{"compound": "AgCaLaS2Se", "space_group": "Cmcm", "method": "AM05", "electron band mass [m₀]": 0.88}